Formula  Space group  System  Theory  DOS near EF (about ±0.4 eV) [states/eV per atom]
Nb15In  Pm-3m, cubic  neutral In on the Nb site (In_Nb) (site 3 of 4), 32-atom supercell  SOGGA  1.093
Ba2Mg3Si4  C2/m, monoclinic  -  WC  0.288